Task: estimate the GGA-PBEsol result for Cs3BS2O in Pm, No. 6.
Answer: mean electron effective mass 0.68 electron masses